Computed values

crystal; space group; system; functional; remark; ⁵⁵Mn Fermi contact parameter [MHz]; axial hyperfine constant b(⁵⁵Mn) (A∥ = A_iso + 2b) [MHz]
InGaZnO4; P2/m, monoclinic; Mn dopant on a Ga site (Mn_Ga), Ga and Zn ordered in rows, charge -1, spin 5/2, about Cs symmetry, nucleus: Mn with 5 O at 2.06 to 2.27 Å, part of the defect and with the most spin; DD-PBE0 on HSE06 geometries; "transition-metal guests' couplings missed their lab check; the orbital term is left out, and may be large"; -149; 0.79
wurtzite GaN; -; Mn–In complex (Mn_Ga–In_Ga), charge +1, spin 3/2, about C1 symmetry, nucleus: Mn with 4 N at 1.86 to 1.93 Å, part of the defect and with the most spin; DD-PBE0 on HSE06 geometries; "transition-metal guests' couplings missed their lab check; the orbital term is left out, and may be large"; -85.6; -23.7
anatase TiO2; -; Mn dopant on a Ti site (Mn_Ti), charge -2, spin 5/2, about D2d symmetry, nucleus: Mn with 6 O at 2.05 to 2.19 Å, part of the defect and with the most spin; r²SCAN on HSE06 geometries; "transition-metal guests' couplings missed their lab check; the orbital term is left out, and may be large"; -130; 1.42
3C-SiC; -; Mn dopant on a Si site (Mn_Si), 3C polytype, charge 0, spin 3/2, about Cs symmetry, nucleus: Mn with 4 C at 1.97 to 1.99 Å, part of the defect and with the most spin; r²SCAN on HSE06 geometries; "transition-metal guests' couplings missed their lab check; the orbital term is left out, and may be large"; -32.2; 24.8